When Si–N bond cleavage by aqueous HF2⁻ in the silicon nitride cluster model SiF3-NHSiH3 (extra explicit waters: 2, etchant: 1 M, mechanism: associative, path: alternative to the lowest found) is calculated with r²SCAN-D4/SMD//B3LYP-D4 (remark: this method missed its lab check; ωB97M-V's Si-N barriers are far below those from measured etch rates), the ΔG‡ at 25 °C (maximum rise in G from the reactants or any prior minimum) is 31.3 kJ/mol. When C on O's site next to Nb on Hf's site in monoclinic HfO2 (space group P21/c) (charge +2, spin 1/2, on the O site with 3 Hf at a mean 2.08 Å, about C1 symmetry, nucleus: Hf with 7 O at 2.04 to 2.29 Å, 3.06 Å from the atom with the most spin) is calculated with r²SCAN on HSE06 geometries (remark: hardly checked against measurements for such a metal; the isotropic part lacks core polarization), the Hf-177 isotropic HFCC is 16.0 MHz and the ¹⁷⁷Hf anisotropic hyperfine parameter b (A∥ = a + 2b) is 1.03 MHz.